{"formula": "manganese pyroarsenate", "sg": "C2/m", "xc": "r2SCAN", "formation energy per atom [eV atom⁻¹]": -1.64}
{"formula": "AuCs₃C₄", "sg": "R3̄m", "xc": "HSE06", "computed minimum direct band gap [eV]": 3.88, "crystal density [g/cm³]": 4.20, "decomposition energy ΔE_d (compound minus competing phases) [meV/atom]": 339}
{"formula": "RePN4", "sg": "R-3m", "xc": "r²SCAN+rVV10", "formation energy per atom [eV atom⁻¹]": -0.02}
{"formula": "Hg₂CuAsSe₄", "sg": "Cmc2₁", "xc": "r²SCAN+rVV10", "formation energy per atom [eV atom⁻¹]": -0.19}
{"formula": "ErIrPtSi2", "sg": "P4/nmm", "xc": "PBE", "shear modulus of elasticity [GPa]": 70, "modulus of elasticity [GPa]": 186}
{"formula": "InCa₄Br₂Cl", "sg": "I4/mmm", "xc": "r²SCAN+rVV10", "crystal density [g/cm³]": 3.41, "energy of cohesion [eV atom⁻¹]": 3.40, "N(E_F) [per eV per atom]": 0.122}
{"formula": "AuCuK₂Cl₆", "sg": "P2₁", "xc": "HSE06", "computed minimum direct band gap [eV]": 1.51}
{"formula": "Rh₄La₁₃Sb₉Se₄", "sg": "R3", "xc": "PBEsol", "net spin moment [μB/atom]": 0.00}
{"formula": "ordered KMg₀.₅Cd₁.₅Bi₂", "sg": "P4̄m2", "xc": "r²SCAN+rVV10", "net spin moment [μB/atom]": 0.00}
{"formula": "PrCs₃S₃", "sg": "C2/m", "xc": "r2SCAN", "formation energy per atom [eV atom⁻¹]": -1.66}
{"formula": "NdKSiS₄", "sg": "P2₁", "xc": "G0W0@r²SCAN, before the exciton", "remark": "4f levels left out", "computed QP gap E_g (G₀W₀, no e–h interaction) [eV]": 4.50}
{"formula": "AuSiP", "sg": "P213", "xc": "HSE06", "computed minimum direct band gap [eV]": 1.51}